Computed values

Sn_6 cluster on the bare TiSi2(001) surface of the C54 phase (lowest flat-lying form) was studied in r²SCAN+rVV10 (remark: the thin slab distorts; the surface is metastable, as it has a lower form), where its shortest Sn-Sn internuclear distance in the cluster equals 2.98 angstrom, its closest contact with a surface Si atom equals 2.60 angstrom, its Σq_Bader over the cluster atoms equals -0.27 e, its net Hirshfeld spin moment of the cluster equals 0.0 μ_B and its adhesion energy relative to the free cluster frozen in its supported geometry (positive = bound) equals 15.01 eV.